Simulation summary

Task: estimate the r²SCAN+rVV10 result for a small hole polaron in SiAsTe3 (space group R-3) (remark: no self-trapped carrier was found).
Answer: polaron self-trapping energy 0.00 eV